At the PBEsol level, the (0 1 0) surface plane of Zn$_3$Se$_2$Te (space group Cc) (18.4 Å thick) shows a calculated energy band gap of 1.5 eV.
At the PBEsol+DMFT level, intermetallic Fe$_2$PdPt$_5$ (space group I4/mmm) (remark: not the ground state) shows a long-time d-shell moment in the paramagnet (maximum over sites) of 2.877 μB and a highest instantaneous on-site magnetic moment of the d electrons of 3.022 μB.
At the r2SCAN+D3(BJ)-ATM level, CuGa2AsSe2 (space group Cmc21) shows a formation energy from the elements of -0.4 eV per atom.
At the r2SCAN level, intermetallic Y$_5$ScNi$_2$Zn$_4$ (space group C2/m) shows an average distance between Sc and its 14 nearest neighbours of 3.164 Å and an average distance between Y and its 14 nearest neighbours of 3.205 Å.